Computed values

| Crystal | Symmetry | System | Theory | Remark | Result | observed |
|---|---|---|---|---|---|---|
| PtNiSi2 (010) | Pmc2_1, #26 | 17.3 Å film | GGA-PBE | - | near-Fermi-level density of states (DOS, window half-width ≈ 0.2 eV) 0.427 states/eV per atom | - |
| rubidium iron molybdate (10-10) | P-3m1, #164 | 14.6 Å film | PBEsol+U | doubtful: it includes the strain energy of another functional's geometry | surface energy σ 1.98 J/m² | - |
| Si3SnGe2 | Cm, #8 | - | PET-OMat-S (machine-learned potential) | - | polycrystalline shear modulus in the Voigt-Reuss-Hill approximation 42.76 GPa; Hill Young's modulus E_H 104.8 GPa; ω_max(Γ) of the simulation cell 448.1 1/cm; enthalpy of mixing ΔH_mix from the Cm end members SiGe and SiSn 26.67 meV per atom; Hill-averaged Poisson ratio 0.226; Vickers hardness H_V from an empirical formula 6.456 GPa | - |
| RuAs4 | P21/c | - | r²SCAN | - | atomic volume 18.9 Å3/atom | - |
| NiAs-type PtSn (11-20) | P6_3/mmc, #194 | 6.2 Å film | r²SCAN | - | near-Fermi-level density of states (DOS, window half-width ≈ 0.2 eV) 0.380 states/eV per atom | - |
| delta-titanium hydride (111) | Fm-3m, #225 | 23.0 Å film | r²SCAN | - | near-Fermi-level density of states (DOS, window half-width ≈ 0.2 eV) 0.596 states/eV per atom | - |
| Sb2Se3 | Pnma | sheet, 2 layers | PBE+D2 | - | electron affinity 4.21 eV | Sb2Se3 (Pnma): electron affinity 4.15 eV |
| HfSi3O8 | Immm, #71 | - | r²SCAN | - | average bond length from Si to its 6 closest atoms 1.821 angstrom | - |
| orthorhombic platinum monogermanide (010) | - | 7.4 Å film | GGA-PBEsol | - | surface energy σ 1.39 J/m² | - |
| Zn3CdO4 | P-43m, #215 | - | SevenNet-0 (machine-learned potential) | - | S-wave velocity of the polycrystalline material 2.344 km s⁻¹; θ_D from the mean sound velocity 331.1 K | - |
| WMoSe4 | C2/m | sheet, 1 layer | PBE+D3(BJ) | - | electron affinity 3.65 eV | - |
| HfVO4 | Cmmm, #65 | neutral Hf-on-vanadium antisite, 24-atom cell | GGA-PBEsol | - | net spin magnetic moment per cell 3 μB; largest local spin magnetic moment μ_spin 1.188 μB | - |